Computed values

SnO2 (P42/mnm) with F on 1.56% of the O sites (8.6×10²⁰ cm⁻³), periodic array of neutral dopants, at the undoped r2SCAN lattice, site symmetry mm2 by r2SCAN meta-GGA (remark: not checked against measurements) -> interatomic distance from F averaged over its first nearest neighbors (1NN) 2.199 angstrom, shortest distance from F to an atom in its first coordination shell 2.176 angstrom, largest distance from F to a nearest neighbor 2.210 angstrom, displacement Δr of F relative to the host lattice site 0.02 angstrom, ⟨d_NN⟩ of the replaced atom in the pure host 2.064 angstrom